crystal; space group; functional; remark; result
SrB2C2; I4/mcm; PET-OMAD-S (machine-learned potential); -; "polycrystalline shear modulus in the Voigt-Reuss-Hill approximation 94.01 GPa; E_Hill 228.4 GPa; elastic stiffness coefficient c11 384.9 GPa; elastic stiffness coefficient c12 178.8 GPa; elastic stiffness coefficient c13 29.03 GPa; elastic stiffness coefficient c33 151.8 GPa"
HfNi6Sb; P4/mmm; PET-OMat-S (machine-learned potential); -; "polycrystalline shear modulus in the Voigt-Reuss-Hill approximation 78.03 GPa; E_Hill 203.4 GPa; elastic stiffness coefficient c11 258.6 GPa; elastic stiffness coefficient c12 134.6 GPa; elastic stiffness coefficient c13 130.6 GPa; elastic stiffness coefficient c33 244.2 GPa"
AgCl4Li3; I-42m, No. 121; SevenNet-0 (machine-learned potential); -; "polycrystalline shear modulus in the Voigt-Reuss-Hill approximation 7.28 GPa; E_Hill 19.84 GPa; elastic stiffness coefficient c11 29.41 GPa; elastic stiffness coefficient c12 21.32 GPa; elastic stiffness coefficient c13 21.18 GPa; elastic stiffness coefficient c33 29.31 GPa"
Ga2LaY; Amm2, No. 38; SevenNet-l3i5 (machine-learned potential); -; "polycrystalline shear modulus in the Voigt-Reuss-Hill approximation 17.00 GPa; E_Hill 46.13 GPa; Poisson's ratio (Hill) 0.357; polycrystalline P-wave velocity 3.623 km s⁻¹; speed of sound (shear waves, polycrystal) 1.710 km s⁻¹; Debye temperature derived from elastic moduli 192.8 K"
As2Mo3P; P-62c, No. 190; PET-OMat-S (machine-learned potential); -; "polycrystalline shear modulus in the Voigt-Reuss-Hill approximation 119.8 GPa; E_Hill 297.2 GPa; largest normal-mode wavenumber at the simulation cell's Brillouin-zone center 358.1 cm-1; energy relative to the composition-weighted average of MoP and MoAs in their P-6m2 forms 18.05 meV per atom; Poisson's ratio (Hill) 0.240; polycrystalline P-wave velocity 6.511 km s⁻¹"
ordered LiCuSe0.5Te0.5; P-6m2, No. 187; PET-MAD-S 1.6 (machine-learned potential); -; "polycrystalline shear modulus in the Voigt-Reuss-Hill approximation 10.80 GPa; E_Hill 29.98 GPa; elastic stiffness coefficient c11 111.2 GPa; elastic stiffness coefficient c12 89.20 GPa; elastic stiffness coefficient c13 13.78 GPa; elastic stiffness coefficient c33 40.57 GPa"
Cs2TlCl5; I4mm; PET-OMAD-S (machine-learned potential); -; "polycrystalline shear modulus in the Voigt-Reuss-Hill approximation 2.39 GPa; E_Hill 6.65 GPa; elastic stiffness coefficient c11 14.43 GPa; elastic stiffness coefficient c12 7.18 GPa; elastic stiffness coefficient c13 8.17 GPa; elastic stiffness coefficient c33 14.28 GPa"
Ag2Zn2In2Se3S3; P1; PBEsol; doubtful: it relaxed to a cell whose proportions differ from the given one's by over 8%; "polycrystalline shear modulus in the Voigt-Reuss-Hill approximation 19.35 GPa; E_Hill 52.51 GPa; largest normal-mode wavenumber at the simulation cell's Brillouin-zone center 330.6 cm-1; energy relative to the composition-weighted average of AgZnInS3 and AgZnInSe3 in their Cm forms 3.734 meV per atom; Poisson's ratio (Hill) 0.357; polycrystalline P-wave velocity 4.053 km s⁻¹"
N5Nb2Ta; Cmc21, No. 36; PET-OMat-S (machine-learned potential); -; "polycrystalline shear modulus in the Voigt-Reuss-Hill approximation 87.74 GPa; E_Hill 231.6 GPa; largest normal-mode wavenumber at the simulation cell's Brillouin-zone center 836.3 cm-1; energy relative to the composition-weighted average of Ta3N5 and Nb3N5 in their Cmcm forms 2.775 meV per atom; Poisson's ratio (Hill) 0.320; polycrystalline P-wave velocity 6.939 km s⁻¹"
CaF6Pd; Fm-3m, No. 225; SevenNet-l3i5 (machine-learned potential); -; "polycrystalline shear modulus in the Voigt-Reuss-Hill approximation 17.74 GPa; E_Hill 48.77 GPa; elastic stiffness coefficient c11 140.0 GPa; elastic stiffness coefficient c12 26.97 GPa; elastic stiffness coefficient c44 5.97 GPa; Poisson's ratio (Hill) 0.374"
AgB2Ti2; Cmmm, No. 65; PET-OMAD-S (machine-learned potential); -; "polycrystalline shear modulus in the Voigt-Reuss-Hill approximation 95.89 GPa; E_Hill 238.2 GPa; Poisson's ratio (Hill) 0.242; polycrystalline P-wave velocity 6.626 km s⁻¹; speed of sound (shear waves, polycrystal) 3.866 km s⁻¹; Debye temperature derived from elastic moduli 563.0 K"
Ti2ZnAl3; R-3m; HSE06; -; "polycrystalline shear modulus in the Voigt-Reuss-Hill approximation 102.8 GPa; E_Hill 240.3 GPa; elastic stiffness coefficient c11 255.3 GPa; elastic stiffness coefficient c12 50.45 GPa; elastic stiffness coefficient c13 52.89 GPa; elastic stiffness coefficient c33 265.4 GPa"